DFT results

Calculations on Ni2SbBr [P-6m2] with DFT (r2SCAN) (remark: doubtful: it relaxed to a cell whose proportions differ from the given one's by over 8%) yield an electronic density of states near the Fermi level (within about 0.2 eV) of 0.566 states/eV per atom and a mean Fermi velocity ⟨vF⟩ of 3.808 10⁵ m/s.
Calculations on orthorhombic Au1 Pd1 Sn8 [C222, orthorhombic] ((010)-plane biaxial strain: -1.6%) with DFT-PBEsol yield a unit-cell edge length a of 6.352 angstrom, a lattice constant b of 11.72 angstrom, a unit-cell parameter c of 6.384 angstrom, a crystal density of 8.755 g/cm^3, an average nearest-neighbour interatomic distance of 2.783 angstrom and a shortest Sn nearest-neighbour distance of 2.774 angstrom.
Calculations on monoclinic Mn2 Se1 Te1 [Cm, monoclinic] with DFT-PBEsol yield a shortest Te nearest-neighbour distance of 2.640 angstrom and a maximum distance from Te to its first-shell neighbors of 2.674 angstrom.
Calculations on Zr3TiO8 [P4/mmm] with DFT (LDA) yield an average volume per atom of 10 A^3/atom.
With DFT-PBEsol, we obtain for HfW3Mo2N6 [P-3m1] (+2% biaxial strain in the (0001) plane) an electronic density of states near the Fermi level (within about 0.4 eV) of 0.396 states/eV per atom, a strain energy of 15.57 meV/atom and a mean in-plane stress (negative in compression) of 12.60 GPa.
With DFT-PBE, we obtain for a 2D form of Ge1 Te1 an electron affinity of 3.4 eV.
Calculations on a 2D form of Ta1 Te2 with r2SCAN+rVV10 yield a calculated E_gap of 0.0 eV.
With WC, we obtain for stannite Cu₂HgSiTe₄ [I4̄2m, tetragonal] an E_form of 0.0 eV/atom.
Calculations on In3GaAs4 [P-43m] with PBE+D3 yield an average volume per atom of 27 A^3/atom.
With PET-OMAD-S+D3(BJ) (machine-learned potential), we obtain for trigonal Ga4 S3 Se1 [P3m1, trigonal] an average volume per atom of 21 A^3/atom.
With DFT-PBE, we obtain for PbRuO3Te [Amm2] an electronic density of states near the Fermi level (within about 0.2 eV) of 0.481 states/eV per atom, a near-EF spin polarization of 5.09 % and a maximum local spin moment of 0.663 μ_B.
With SevenNet-l3i5 (machine-learned potential), we obtain for trigonal C2 Ge1 Ti1 [P3m1, trigonal] an E_form of 0.1 eV/atom.
Calculations on tetragonal Co1 Ir1 Ni1 Si6 [I4mm, tetragonal] with TPSS yield an average volume per atom of 14 A^3/atom.
With DFT-PBEsol, we obtain for rhombohedral Ge1 Si1 [R3̄m, rhombohedral] ((0001)-plane biaxial strain: +0.75%) (remark: doubtful) a CBM effective mass of 0.05 mₑ.
Calculations on gray tin (Sn) (ε_[001] = +0.8%, uniaxial) with PET-OMAD-S (machine-learned potential) yield a strain energy of 0.258 meV/atom and a σ (uniaxial, tension positive) of 0.301 GPa.
With RPBE, we obtain for KCrO2 [C2/m] a calculated E_gap of 1.7 eV.